{"compound": "PdCuSb2", "space_group": "P-3m1", "method": "r2SCAN meta-GGA", "ρλ product along [001] [10⁻¹⁶ Ω m²]": 13.17}
{"compound": "BePb3S4", "space_group": "I-42m", "method": "r²SCAN+rVV10", "computed minimum direct band gap [eV]": 0.313}
{"compound": "alpha-cristobalite germanium(IV) oxide", "system": "(110) in-plane biaxial strain of +3%", "method": "DFT (PBEsol)", "energy difference ΔE with respect to the unstrained lattice [meV atom⁻¹]": 3.412, "direction-averaged in-plane stress σ_ip (positive for tension) [GPa]": 1.209}
{"compound": "InB4NAs4", "space_group": "R3m", "method": "HSE06 hybrid DFT", "average volume per atom [A^3/atom]": 14.1}
{"compound": "LaPdZn2Al", "space_group": "Imm2", "method": "DFT (PBEsol)", "Debye temperature derived from elastic moduli [K]": 219.8}
{"compound": "LaIn2BiS4", "space_group": "P2/m", "method": "PET-OMat-S (machine-learned potential)", "bulk modulus B_0 [GPa]": 40}
{"compound": "Sr2SbCl", "space_group": "R-3m", "method": "PET-OMat-S (machine-learned potential)", "wavenumber of the lowest-lying optical phonon at the Brillouin zone centre (negative if imaginary) [cm-1]": 38.44}
{"compound": "O1-NiO2", "space_group": "P-3m1", "method": "DD-r²SCANH", "computed band gap [eV]": 1.92}
{"compound": "Mg2CdZnTe4", "space_group": "R3m", "method": "DFT (PBEsol)", "c13 [GPa]": 27.16, "c33 [GPa]": 68.35, "c44 [GPa]": 11.66, "Poisson's ratio (Hill)": 0.343, "isotropic aggregate V_P [km/s]": 3.513, "transverse acoustic velocity v_T in polycrystalline form [km/s]": 1.716}
{"compound": "MgAg2GeSe4", "space_group": "I-4", "system": "uniaxial strain ε = +0.8% along [100]", "method": "DFT-LDA", "energy difference ΔE with respect to the unstrained lattice [meV atom⁻¹]": 0.157, "longitudinal stress in uniaxial tension (+) or compression (−) [GPa]": 0.255}
{"compound": "D03 Fe3Ga", "space_group": "Fm-3m", "system": "under 2 GPa", "method": "DFT (PBEsol)", "wavenumber of the lowest-lying optical phonon at the Brillouin zone centre (negative if imaginary) [cm-1]": 218.8}
{"compound": "CaMnS2O8", "space_group": "C2/m", "method": "DFT (PBEsol)", "net spin moment [Bohr magnetons per atom]": 0.42}
{"compound": "ordered Al0.5In1.5GeS", "space_group": "C2", "method": "MACE-MPA-0 (machine-learned potential)", "average volume per atom [A^3/atom]": 26.9}
{"compound": "Hf2CS", "space_group": "R-3m", "method": "r2SCAN meta-GGA", "electronic density of states near the Fermi level (within about 0.2 eV) [states/eV per atom]": 0.294, "mean carrier speed at the Fermi energy [10⁵ m/s]": 4.384, "free-carrier plasma energy averaged over all directions [eV]": 3.353, "ω_p (basal plane) [eV]": 3.972, "bulk resistivity × MFP, basal plane [10⁻¹⁶ Ω m²]": 18.01}
{"compound": "RbKAuBi", "space_group": "P21/m", "method": "r2SCAN meta-GGA", "formation energy [eV/atom]": -0.52}
{"compound": "Nb4CuIn", "space_group": "I422", "method": "DFT (PBEsol)", "wavenumber of the lowest-lying optical phonon at the Brillouin zone centre (negative if imaginary) [cm-1]": 73.79}
{"compound": "4H-carborundum", "space_group": "P63mc", "system": "(10-10) in-plane biaxial strain of -1.5%", "method": "PBEsol on HSE06 bands + SOC", "spherically averaged electron mobility μ_n (300 K) [cm²/Vs]": 1008, "average electron mobility in the strained plane at room temperature [cm²/Vs]": 859.8, "out-of-plane electron mobility at room temperature under in-plane strain [cm²/Vs]": 1305, "μ_h (300 K, directional average) [cm²/Vs]": 261.4, "mean μ_p within the strained plane at room temperature [cm²/Vs]": 351.1, "out-of-plane hole mobility at room temperature (normal to the strain plane) [cm²/Vs]": 82.02, "experimental value": "SiC (4H, P63mc): electron mobility 400 cm²/(V s) (1e+18 carriers per cm³, approximate value); unstrained SiC (4H, P63mc): hole mobility 115 cm²/(V s) (298 K)"}
{"compound": "CdZn2S2Se", "space_group": "R3m", "method": "Stillinger-Weber (force field)", "remark": "without LO-TO splitting", "maximum zone-center phonon frequency (no LO-TO splitting) [cm-1]": 450}
{"compound": "CoMn3B2", "space_group": "Fmm2", "method": "DFT (PBEsol)", "formation energy [eV/atom]": -0.41}
{"compound": "ordered Sr0.5Ca0.5Br2", "space_group": "Cmmm", "system": "constrained to the SrCaCl4 lattice", "method": "r2SCAN meta-GGA", "mean nearest-neighbour (NN) spacing [Å]": 2.767, "⟨d_NN⟩ (Br site, 3-fold coordination) [Å]": 2.826}
{"compound": "ordered Sn0.75Si0.25O2", "space_group": "P3", "method": "HSE06 hybrid DFT", "formation energy [eV/atom]": -1.69}
{"compound": "ordered Mg0.5Cd0.5Te", "space_group": "I-42d", "method": "DFT-LDA", "computed band gap [eV]": 1.51}
{"compound": "ordered In0.2Ga0.6Al0.2Sb", "space_group": "R3m", "system": "(0001) in-plane biaxial strain of +2%", "method": "r2SCAN meta-GGA", "unit cell dimension a [Å]": 4.492, "unit-cell parameter c [Å]": 53.47, "mass density [g/cm³]": 5.117, "mean nearest-neighbour (NN) spacing [Å]": 2.683, "shortest Al nearest-neighbour distance [Å]": 2.678, "first-shell Al bond distance (max.) [Å]": 2.722}
{"compound": "HfAuGa", "space_group": "F-43m", "method": "r2SCAN meta-GGA", "hole effective mass m_h* harmonically averaged over directions [m₀]": 0.680}
{"compound": "Sr2AuAl", "space_group": "R3m", "method": "HSE06 hybrid DFT", "computed band gap [eV]": 0.00}
{"compound": "V3Ni2", "space_group": "I4/mmm", "method": "r2SCAN meta-GGA", "unit cell dimension a [Å]": 2.501, "unit-cell parameter c [Å]": 19.07, "mass density [g/cm³]": 7.526, "mean nearest-neighbour (NN) spacing [Å]": 2.501, "shortest Ni nearest-neighbour distance [Å]": 2.501, "first-shell Ni bond distance (max.) [Å]": 2.580}
{"compound": "ordered HfS1.5Se0.5", "space_group": "Pm", "system": "(100) in-plane biaxial strain of -0.75%", "method": "PET-MAD-S 1.6+D3(BJ) (machine-learned potential)", "wavenumber of the lowest-lying optical phonon at the Brillouin zone centre (negative if imaginary) [cm-1]": 62.01}
{"compound": "Rb3SO4F", "space_group": "P-43m", "method": "SevenNet-l3i5 (machine-learned potential)", "G_VRH [GPa]": 13.93, "VRH-averaged elastic modulus E [GPa]": 35.40, "c11 [GPa]": 42.08, "c12 [GPa]": 17.47, "c44 [GPa]": 15.14, "Poisson's ratio (Hill)": 0.270}
{"compound": "Fe5NiGa2", "space_group": "I4/mmm", "method": "DFT-LDA", "electronic density of states near the Fermi level (within about 0.4 eV) [states/eV per atom]": 0.883, "spin polarization ratio near the Fermi energy [%]": -29.29, "highest spin moment of any atom [Bohr magnetons]": 2.300}
{"compound": "Co2HfSi2", "space_group": "I4/mmm", "system": "-1% biaxial strain in the (110) plane", "method": "DFT (PBEsol)", "remark": "without LO-TO splitting", "maximum zone-center phonon frequency (no LO-TO splitting) [cm-1]": 548}
{"compound": "Ge5S2Se2Te", "space_group": "R3m", "method": "PET-OMat-S (machine-learned potential)", "wavenumber of the lowest-lying optical phonon at the Brillouin zone centre (negative if imaginary) [cm-1]": 36.29}
{"compound": "Ra3SrTe4", "space_group": "Cmmm", "method": "mBJ", "computed band gap [eV]": 2.56}